Computed values

ordered Sn0.5Ge0.5O2 in Pmmm
functional: PBE0@PBE
calculated minimum direct band gap: 2.829 eV

Ti3Nb2N5 in I4/mmm
functional: MACE-MPA-0 (machine-learned potential)
stiffness matrix element C44: 80.76 GPa
Poisson's ratio (Voigt–Reuss–Hill average): 0.300
polycrystalline longitudinal sound velocity: 8.223 km s⁻¹
aggregate shear-wave velocity VS: 4.398 km s⁻¹
ΘD (elastic): 675.7 K